Calculated properties

When rutile PbO2 is calculated with PBE, the lowest zone-centre optic mode frequency (negative when imaginary) is -87.12 cm⁻¹.